According to HSE06, InGa5P6 in Pmm2 has a computed widest gap near the Fermi level of 2.172 eV and a computed gap between filled and empty levels of 2.172 eV. According to r2SCAN+SOC, VMo3 (1 1 0) in Fm-3m (6.5 Å film) (remark: doubtful) has a density of states within about 0.2 eV of the Fermi level of 1.109 states/eV per atom. According to r2SCAN+SOC, YCuBi2 (1 0 1) in P4/nmm (8.1 Å film) (remark: doubtful: it includes the strain energy of another functional's geometry) has a surface energy of 0.54 J/m². At the WC level, a neutral vacancy on the Zr sublattice (V_Zr) (site 2 of 5) in HfZr12Al3 in P4/mmm (32-atom cell, from the pure elements) (remark: doubtful: it includes the strain energy of another functional's geometry) shows a defect formation energy of 2.22 eV. At the HSE06 level, the (10-10) surface of MnNi3Ga2 in P-3m1 (14.0 Å film) shows a density of states within about 0.2 eV of the Fermi level of 0.339 states/eV per atom, a spin polarisation near the Fermi level of -17.56 % and a largest spin moment on one atom of 4.079 μB. According to r2SCAN+D3(BJ), ZrMoS2Te2 in Cm has a mean spacing of the layers of 6.518 Å. According to rVV10, a sheet of GeP in R3m (1 layer) has an electron affinity of 4.62 eV. At the r2SCAN level, a neutral Sc vacancy (13-fold site) in Sc8Te in P-62m (27-atom cell, Te-rich) shows a defect formation energy of 2.15 eV. According to PBEsol, the (11-20) surface of HfPdNiAl in P-3m1 (10.4 Å film) has a surface energy of 2.08 J/m². According to PET-OMat-S (machine-learned potential), Y4Ga2N (0 0 1) in I4/mmm (22.3 Å film) has a surface energy of 0.53 J/m². According to HSE12, In3Te4 in R-3m has a density of states within about 0.4 eV of the Fermi level of 0.182 states/eV per atom. At the r2SCAN+SOC level, Ti6Ge2Si in P31m shows a density of states within about 0.4 eV of the Fermi level of 0.632 states/eV per atom. At the HSE06 level, Cs2TiF4Cl2 (0 1 0) in C2/m (13.7 Å film) shows an ionization potential of 8.19 eV. At the PBEsol level, LaTaGe (1 0 0) in P4/nmm (10.1 Å film) shows a surface energy of 1.67 J/m². According to PET-MAD-S 1.6+D3(BJ) (machine-learned potential), ordered MgTe0.75S0.25 in Amm2 (remark: doubtful: the cell and its end members may not have kept one structure) has an energy of mixing from MgTe and MgS in the P42/mnm structure of 35.91 meV/atom. According to r2SCAN, a substitutional Si impurity at the C site (Si_C) (site 1 of 2) in Ti5C3P2 in R-3m (1 in 12) has a density of states within about 0.4 eV of the Fermi level of 0.387 states/eV per atom.